1. KHS2O7 (potassium hydrogen disulfate) (P21/c, No. 14): r²SCAN ΔHf -1.51 eV atom⁻¹
2. As1 Cu1 F1 La1 (P4/nmm, No. 129): r²SCAN ⟨q_Bader⟩(La) 1.89 e, ⟨q_Bader⟩(Cu) 0.12 e, ⟨q_Bader⟩(As) -1.16 e, ⟨q_Bader⟩(F) -0.84 e